Simulation summary

According to ωB97M(2)//PBE0-D3(BJ), the gas-phase reaction B(NEtMe)3 + H2S → B(NEtMe)2(SH) + HNEtMe (remark: not checked against measurements) has a reaction enthalpy at 298 K of 19.6 kJ/mol. At the ωB97M(2)//PBE0-D3(BJ) level, the gas-phase reaction Mo(CH2CHCH2)Cp(CO)2 → MoCp(CO)2 + CH2CHCH2 (remark: not checked against measurements; a ground state's spin is unsure) shows a reaction enthalpy at 298 K of 361.8 kJ/mol. According to optB88-vdW//PBE0-D3(BJ), the gas-phase reaction AlCp → Al + Cp (remark: not checked against measurements) has a reaction enthalpy at 298 K of 372.4 kJ/mol. At the rev-vdW-DF2//PBE0-D3(BJ) level, the gas-phase reaction HfF3 → HfF2 + F (remark: not checked against measurements) shows a reaction enthalpy at 298 K of 669.5 kJ/mol.